First-principles data

Task: estimate the transition-state theory on r2SCAN+rVV10 result for the reaction O-H* + TiBr4 → O-TiBr3* + HBr at a full inhibitor layer of (dimethylamino)trimethylsilane (bound by SiMe3(NMe2) + H* → SiC3H9* + C2H7N; 0.7 per nm²) on methylated amorphous SiO2 with 2.8 Si-CH3/nm² and 1.4 OH/nm² (model of SiOCH) (1.45 nm² surface unit cell, gas-phase pressure of 10 Pa) (remark: not checked against measurements; one patch of a glass that a learned potential made; the slab may have a lower form; with estimated vibrations).
Answer: log10 of the rate constant of desorption of the gaseous product in s⁻¹ (400 °C) 11.5 and log10 of the reaction probability per collision (400 °C) -7.7

Q: What does transition-state theory on HSE06-D3(BJ)//r2SCAN+rVV10 give for the reaction Cl* + SiMe3(NMe2) → NMe2* + SiMe3Cl (SiMe3(NMe2) = (dimethylamino)trimethylsilane) on Cl-covered m-HfO2(-111) (terminal: 2.3 nm⁻², bridging: 6.9 nm⁻²) (1.31 nm² surface unit cell, gas-phase pressure of 10 Pa) (remark: not checked against measurements; includes the strain of a crowded layer)?
A: The log10 of the rate constant of desorption of the gaseous product in s⁻¹ (250 °C) is 11.9.

Task: estimate the transition-state theory on r2SCAN+rVV10 result for the reaction N-H* + Ru(EtCp)(NC4H4) → N-Ru(EtCp)* + pyrrole (Ru(EtCp)(NC4H4) = (ethylcyclopentadienyl)(pyrrolyl)ruthenium) at a full inhibitor layer of acetic acid (bound by AcOH + NH2* → C2H3O2* + NH3; 4.3 per nm²), less one molecule per cell, on amorphous Si3N4 with 4.3 NH2 and 4.3 NH per nm² (1.16 nm² cell, gas at 10 Pa) (remark: not checked against measurements; its edge-sharing tetrahedra may be unusually reactive; one patch of a glass that a learned potential made; the slab has a lower form; with estimated vibrations).
Answer: log10 of the rate constant of desorption of the gaseous product in s⁻¹ (250 °C) 8.9 and log10 of the reaction probability per collision (250 °C) -19.9